Simulation summary

PBEsol run on Nb₂O₉Rb₃Ta (Cm) finished: mean distance from the Rb site to its 12 nearest neighbours = 2.865 Å